* monoclinic TlRbBi2S4 (No. 5): r2SCAN CBM effective mass 0.41 m0
* 2H-CuAlO2 (P63/mmc): PBEsol directionally averaged lattice thermal conductivity κ_L at 300 K 61.04 W/(m K), 300 K lattice thermal conductivity (LTC) transverse to the c axis 54.24 W/(m K), κ_L,c(300 K) 74.66 W/(m K), direction-averaged lattice contribution to the thermal conductivity at 300 K with every element isotopically pure 61.88 W/(m K); vs lab value: CuAlO2 (delafossite, R-3m): thermal conductivity 3.5 W/(m K) (298 K, bulk material)
* tetragonal Ti2Co (No. 139), at 8 GPa: OFR2 net magnetization 0.12 Bohr magnetons per atom
* rhombohedral HfZrRh2As2 (No. 160): evGW0@r2SCAN theoretical minimum direct band gap 1.321 eV
* rhombohedral CdSiF6 (No. 148), +1% biaxial strain in the (10-10) plane: DD-PBE0 theoretical minimum direct band gap 11.58 eV
* GeAs2Te4 (R-3m), +2.4% biaxial strain in the (0001) plane: HSE06 theoretical electronic band gap 0.33 eV
* triclinic MgCdGe2P3As (No. 1): GLLB-SC m_h* (harmonic average over directions) 0.272 m0
* orthorhombic Ba2Bi2O5 (No. 46), on the lattice of Ba2In2O5: PBEsol N(E) within ~0.4 eV of E_F 0.144 states/eV per atom
* trigonal MgZn5Se6 (No. 156): N12 theoretical minimum direct band gap 1.514 eV
* WRhNi4 (F-43m): r2SCAN+rVV10 mean atomic volume 11.5 Å^3/atom
* tetragonal AgZnPO4 (No. 82), +0.8% biaxial strain in the (001) plane: PBEsol+U (remark: without LO-TO splitting) top zone-centre optical mode 994 1/cm
* rhombohedral CaZrN2 (No. 166), at 4.5 GPa: r2SCAN a 3.288 Å, c lattice constant 16.67 Å, D_calc 5.084 g/cc, ⟨d_NN⟩ 2.301 Å, minimum first-shell distance around Ca 2.470 Å, distance from Ca to its farthest first-shell neighbor 2.470 Å
* hexagonal Ta4Cr3 (No. 191), +1.2% uniaxial strain along [0001]: PET-OMat-S (machine-learned potential) lowest optical phonon frequency at Γ (imaginary shown as negative) 93.42 1/cm
* CsAgS (P-6m2): MS0 m_h* (harmonic average over directions) 0.395 m0
* tetragonal NbRh (No. 123), +1.6% biaxial strain in the (100) plane, other dimensions held: SevenNet-l3i5 (machine-learned potential) strain energy E_s 11.79 meV/atom, average in-plane stress (σ_xx + σ_yy)/2 (tensile > 0) 6.981 GPa
* tetragonal Ta2NbPd (No. 123): PBEsol lowest optical phonon frequency at Γ (imaginary shown as negative) 88.38 1/cm